formula  space group  system  theory  relative energy E_rel (reference: Imma structure) [meV/atom]
BaPbO3  Imma  started as C2/m  PBEsol  0.00